With LDA, we obtain for Sn2TiTe3Se3 (P1) (remark: doubtful: it includes the strain energy of another functional's geometry) an energy of mixing from Sn2TiSe6 and Sn2TiTe6 in the P-31m structure of -0.486 meV/atom.
Calculations on Ag substituting for Bi (Ag_Bi) (6-fold site) in laitakarite (Bi₄Se₃) (6.25% Ag doping) with r2SCAN+D3(BJ) yield a lattice constant a of 4.209 Å, a lattice constant c of 40.90 Å, a mean distance from the doped site to its 6 nearest neighbours of 2.955 Å and a change in volume per atom of -2.315 %.